Computed values

| Compound | Space group | Functional | E_form [eV atom⁻¹] |
|---|---|---|---|
| Mo4N3 | Cmmm, No. 65 | r²SCAN | -0.37 |
| TiIrPtCo | Pmmm, No. 47 | r²SCAN | -0.65 |
| La2AsO2 | I4/mmm, No. 139 | SevenNet-l3i5 (machine-learned potential) | -2.71 |
| CoPd3Si8 | Cmmm, No. 65 | PET-OMat-S (machine-learned potential) | -0.27 |
| TiPd4 | I4/m, No. 87 | GGA-PBEsol | -0.49 |
| hexagonal Pd2Ge | P-62m, No. 189 | vdW-DF-cx | -0.52 |
| Ta2Cu2In | I4/mmm, No. 139 | PET-OMAD-S (machine-learned potential) | 0.11 |
| silver tetraiodomercurate(II) (Ag2HgI4) | P-42m, No. 111 | GGA-PBEsol | -0.42 |